Computed values

Formula	System	Theory	Remark	Result
amorphous InGaZnO4	Zn atom (bonded to 4 O; 3.37 Å from the defect) at an O vacancy (charge 0; the missing O was bonded to 1 In and 2 Ga; nearest metals Ga at 1.6 Å, Ga at 1.8 Å, In at 2.3 Å, Zn at 2.9 Å and Zn at 3.0 Å)	HSE06 on r2SCAN geometries	such values missed their lab check; a learned potential made the glass; the sign means little, as η is near 1	quadrupole coupling C_Q of ⁶⁷Zn -31.1 MHz
a-In–Ga–Zn–O with cation ratio In:Ga:Zn = 1:1:4	Zn atom (neighbours O at 1.93, 1.95 and 2.00 Å; H at 1.76 Å; nearest metal Zn at 3.08 Å; 1.76 Å from the defect) at an O vacancy holding one H (charge +1; as H on metal; the missing O was bonded to 1 In and 3 Zn; nearest metals Zn at 1.9 Å, Zn at 1.9 Å, Zn at 1.9 Å, In at 2.4 Å and Zn at 3.4 Å)	HSE06 on r2SCAN geometries	such values missed their lab check; a learned potential made the glass	quadrupole coupling C_Q of ⁶⁷Zn 19.7 MHz; field-gradient asymmetry η 0.66
a-In–Ga–Zn–O with cation ratio In:Ga:Zn = 1:3:6	Zn atom (bonded to 4 O; 2.85 Å from the defect) at interstitial H (charge +1; as a hydroxyl; nearest metals Zn at 2.4 Å, Ga at 2.5 Å, Zn at 2.6 Å, Zn at 2.8 Å and Zn at 2.9 Å)	HSE06 on r2SCAN geometries	such values missed their lab check; a learned potential made the glass	quadrupole coupling C_Q of ⁶⁷Zn 30.1 MHz
a-In–Ga–Zn–O with cation ratio In:Ga:Zn = 2:1:1	Zn atom (bonded to 4 O; 2.98 Å from the defect) at an O vacancy holding one H (charge +1; as H on metal; the missing O was bonded to 2 In and 1 Ga; nearest metals In at 2.1 Å, In at 2.4 Å, Zn at 2.6 Å, Ga at 2.7 Å and Zn at 3.1 Å)	LAK on r2SCAN geometries	such values missed their lab check; a learned potential made the glass	quadrupole coupling C_Q of ⁶⁷Zn 26.3 MHz